First-principles data

Crystal, Space group, Case, Method, Remark, Result
α-quartz SiO2, No. 154, "defect pair of boron substituting for silicon and hydrogen in an interstitial position, most favourable atomic arrangement for each defect charge", HSE06, not checked against measurements, "change in defect formation energy at -1.5% volumetric strain under hydrostatic deformation, charge state 0 -16 meV; change in defect formation energy at +1.5% volumetric strain under hydrostatic deformation, charge state 0 16 meV; E_form(ε_biax = -2%) − E_form(ε_biax = 0), (001) plane, q = 0 -42 meV; E_form(ε_biax = +2%) − E_form(ε_biax = 0), (001) plane, q = 0 31 meV; formation enthalpy change of the defect in charge state 0 with uniaxial loading along [100] to -1% strain, preferred orientation -40 meV; formation enthalpy change of the defect in charge state 0 with uniaxial loading along [100] to +1% strain, preferred orientation -18 meV"
amorphous InGaZnO4 with a low mass density of 5.24 g cm⁻³, -, "O atom (bonded to 1 Ga and 3 Zn at 1.82 to 2.09 Å), quenched structure 4, no defects", HSE06 on r²SCAN geometries, such values missed their lab check; a learned potential made the glass, ¹⁷O QCC (C_Q) -3.05 MHz